Task: estimate the r2SCAN+rVV10 result for Ti(10-10) on BeO(11-20).
Answer: shortest distance across 2.06 Å and interface dipole 0.663 eV